With r²SCAN+rVV10, we obtain for I5InSn2 (I4/mcm) a mass density of 5.60 g/cm^3, an E_hull (compound itself excluded from the hull) of 12 meV/atom and a cohesion energy of 2.62 eV per atom.

With PBE, we obtain for CuCo3O6 (R3) a mass density of 6.23 g/cm^3, an E_hull (compound itself excluded from the hull) of 55 meV/atom, a cohesion energy of 4.63 eV per atom and a density of states at the Fermi energy of 0.14 per eV per atom.

Calculations on H6SrY2 (P-3m1) with r2SCAN yield a net magnetization of 0.00 μ_B/atom.

With r2SCAN, we obtain for RbPbF3 (Pnma) an E_form of -2.68 eV per atom.

With r2SCAN, we obtain for Al3C2O2Sc (P3m1) an E_form of -1.62 eV per atom.

Calculations on LiFe4As4 (P4mm) with r2SCAN yield a mass density of 4.93 g/cm^3, an E_hull (compound itself excluded from the hull) of 127 meV/atom, a cohesion energy of 3.63 eV per atom and a density of states at the Fermi energy of 0.36 per eV per atom.

Calculations on half-Heusler LiCaP (F-43m) with r²SCANh yield an E_hull (compound itself excluded from the hull) of 92 meV/atom.

With r²SCAN+rVV10, we obtain for AlNiTa (Cmcm) (spin-unpolarized) a volume of 13.7 Å³/atom.

With r2SCAN, we obtain for BCrSi (Cmcm) (spin-unpolarized) an E_form of -0.19 eV per atom.

With r2SCAN, we obtain for B2CaCo3 (P6/mmm) a bulk modulus K of 200 GPa.

With r²SCAN+rVV10, we obtain for K2TiBr6 (P21/c) a volume of 30.2 Å³/atom.

Calculations on Lu2PbSe4 (Cmcm) with HSE06+D3 yield a calculated Eg of 1.82 eV.